Computed values

At the r²SCAN level, a Zn atom (bonded to 4 O; 2.72 Å from the defect) at an O vacancy (charge +2; the missing O was bonded to 1 Ga and 3 Zn; nearest metals Zn at 2.2 Å, Ga at 2.5 Å, Zn at 2.6 Å, Zn at 2.7 Å and Zn at 3.4 Å) in amorphous mixed oxide of indium, gallium and zinc in the atomic proportions 1:3:6 (remark: not checked against measurements; a learned potential made the glass; without the cell's charged background, about 0.2 eV higher per unit of positive charge; with the core hole its sign may differ) shows an initial-state Zn 1s binding-energy shift (relative to its element's mean in the defect-free film) of 0.02 eV and an initial-state Zn 1s binding-energy shift (relative to the same atom without the defect) of 0.28 eV.

According to r²SCAN, a Zn atom (bonded to 4 O; 2.39 Å from the defect) at interstitial H (charge -1; as a hydroxyl; nearest metals Zn at 2.4 Å, Zn at 2.6 Å, In at 2.8 Å, Zn at 3.2 Å and In at 3.3 Å) in low-density amorphous InGaZnO4 (5.53 g/cm³) (remark: not checked against measurements; a learned potential made the glass; metals trap two of the electrons, and in HSE06 such forms are almost never as stable as charge +1; without the cell's charged background, about 0.2 eV higher per unit of positive charge; with the core hole its sign may differ) has an initial-state Zn 1s binding-energy shift (relative to its element's mean in the defect-free film) of 0.01 eV and an initial-state Zn 1s binding-energy shift (relative to the same atom without the defect) of 0.14 eV.